First-principles data

Task: estimate the r²SCAN+rVV10 result for orthorhombic InScSe₃ [Fddd, No. 70].
Answer: net spin moment 0.00 μB per atom

Task: estimate the r2SCAN meta-GGA result for rhombohedral Sn₃AlBa [R-3m, No. 166].
Answer: net spin moment 0.00 μB per atom

Q: What does r²SCANh give for cubic WHf₃N₆ [Ia-3, No. 206]?
A: The net spin moment is 0.00 μB per atom.

Q: What does r²SCAN+U give for monoclinic Mo₄Al₂O₉ [C2/m, No. 12]?
A: The net spin moment is 0.00 μB per atom.

Q: What does r²SCAN+rVV10 give for triclinic Cr₃CaRb₃CsBr₆Cl₆ [P1, No. 1] (remark: the magnetic order is undecided)?
A: The net spin moment is 0.20 μB per atom.

Task: estimate the r2SCAN meta-GGA result for triclinic Mn₃BiO₆ [P-1, No. 2].
Answer: net spin moment 0.00 μB per atom

Task: estimate the HSE06 hybrid DFT result for triclinic Mn₈CoNi₆O₂₃F [P1, No. 1].
Answer: net spin moment 0.21 μB per atom

Task: estimate the r²SCAN+rVV10 result for V3Se5 [C2/c].
Answer: net spin moment 0.62 μB per atom

Q: What does r2SCAN meta-GGA give for monoclinic MoZn₃O₆ [C2, No. 5]?
A: The net spin moment is 0.00 μB per atom.

Task: estimate the r²SCAN+U result for tetragonal VPd₂F₇ [P4₂/mnm, No. 136].
Answer: net spin moment 0.00 μB per atom

Task: estimate the r²SCAN+rVV10 result for monoclinic Al₂MgSe₄ [Pm, No. 6].
Answer: net spin moment 0.00 μB per atom

Task: estimate the r2SCAN meta-GGA result for PtSiO4 [I41/a].
Answer: net spin moment 0.00 μB per atom

Q: What does r2SCAN meta-GGA give for monoclinic In₃Sr₂N₂ [C2/m, No. 12]?
A: The net spin moment is 0.00 μB per atom.

Q: What does r²SCAN+rVV10 give for monoclinic MoF₆·H₂O [C2, No. 5]?
A: The net spin moment is 0.00 μB per atom.

Task: estimate the r2SCAN meta-GGA result for cubic ReLiO₄ [F-43m, No. 216].
Answer: net spin moment 0.00 μB per atom

Q: What does r2SCAN meta-GGA give for monoclinic MnLuSiO₅ [C2/c, No. 15]?
A: The net spin moment is 0.00 μB per atom.

Task: estimate the rev-vdW-DF2 result for monoclinic SnTeSe [P2₁/m, No. 11].
Answer: net spin moment 0.00 μB per atom

Task: estimate the r2SCAN meta-GGA result for orthorhombic TaAgBa₂O₅ [Cmmm, No. 65].
Answer: net spin moment 0.00 μB per atom

Task: estimate the r²SCAN+U result for orthorhombic Nb₂RuO₆ [Pbcn, No. 60].
Answer: net spin moment 0.00 μB per atom

Task: estimate the r2SCAN meta-GGA result for monoclinic RuBiO₄ [P2₁, No. 4].
Answer: net spin moment 0.00 μB per atom

Task: estimate the r2SCAN meta-GGA result for rhombohedral Cu₆NiCo₃ [R3m, No. 160] (remark: the magnetic order is undecided).
Answer: net spin moment 0.00 μB per atom

Task: estimate the r²SCAN+rVV10 result for trigonal ScCa₂AsS₂ [P3m1, No. 156].
Answer: net spin moment 0.00 μB per atom

Task: estimate the r2SCAN meta-GGA result for tetragonal CdTiRbAs₂ [I-4m2, No. 119] (remark: the magnetic order is undecided).
Answer: net spin moment 0.20 μB per atom

Q: What does r2SCAN meta-GGA give for TiW2Ni [P4/mmm]?
A: The net spin moment is 0.00 μB per atom.

Q: What does r²SCAN+U give for CoF4 [R-3m] (remark: the magnetic order is undecided)?
A: The net spin moment is 0.20 μB per atom.

Task: estimate the r²SCAN+U result for triclinic RhScNiO₅ [P-1, No. 2].
Answer: net spin moment 0.00 μB per atom

Task: estimate the SCAN result for monoclinic MoNa₃N₃ [C2/m, No. 12].
Answer: net spin moment 0.00 μB per atom

Task: estimate the r²SCAN+rVV10 result for monoclinic Ru₂SiO₇ [P2₁, No. 4].
Answer: net spin moment 0.00 μB per atom

Task: estimate the r2SCAN meta-GGA result for rhombohedral Be₄SiC₃ [R-3m, No. 166].
Answer: net spin moment 0.00 μB per atom

Q: What does r2SCAN meta-GGA give for orthorhombic Co₃ZnS₄ [Pmn2₁, No. 31]?
A: The net spin moment is 0.00 μB per atom.

Q: What does r²SCAN+U give for monoclinic CuSiO₃ [C2/c, No. 15]?
A: The net spin moment is 0.00 μB per atom.

Task: estimate the r²SCAN+U+rVV10 result for monoclinic VBi₂O₄ [P2₁/c, No. 14] (remark: the magnetic order is undecided).
Answer: net spin moment 0.21 μB per atom